DFT results

r2SCAN+U predicts that Ag3CrF6 (space group R-3c) has a mean phonon frequency (Ag) of 80 cm-1, a mean phonon frequency (Cr) of 331 cm-1 and a mean phonon frequency (F) of 262 cm-1.
r2SCAN meta-GGA gives Ag6O8SeSi (space group I41/amd) a mean phonon frequency of 309 cm-1, a Debye temperature of the mean phonon frequency of 593 K, a widest phonon gap of 282 cm-1, a zero point energy of 57.5 meV/atom and an isochoric specific heat at 298 K of 0.361 J/(g K).
r2SCAN+rVV10 gives Bi2Sr2Te5 (space group P-3m1) a mean phonon frequency (Sr) of 111 cm-1, a mean phonon frequency (Bi) of 67 cm-1 and a mean phonon frequency (Te) of 90 cm-1.
r2SCAN+rVV10 gives C2H12ClNNa2O8P2 (space group P21/m) a mean phonon frequency (Cl) of 142 cm-1.
r2SCAN meta-GGA predicts that Na2P2S6 (space group P21/m) has a mean phonon frequency (Na) of 124 cm-1, a mean phonon frequency (P) of 402 cm-1 and a mean phonon frequency (S) of 233 cm-1.
r2SCAN+rVV10 gives Ag2CdS4Sn (space group Pm) a mean phonon frequency (Ag) of 67 cm-1, a mean phonon frequency (Cd) of 96 cm-1, a mean phonon frequency (Sn) of 133 cm-1 and a mean phonon frequency (S) of 240 cm-1.
r2SCAN+rVV10 predicts that ordered Hg0.2Cd0.8S (space group R3m) has a mean phonon frequency (Hg) of 56 cm-1, a mean phonon frequency (Cd) of 99 cm-1 and a mean phonon frequency (S) of 247 cm-1.
r2SCAN+rVV10 predicts that AgAuS2 (space group C2/m) has a mean phonon frequency (Ag) of 78 cm-1, a mean phonon frequency (Au) of 111 cm-1 and a mean phonon frequency (S) of 262 cm-1.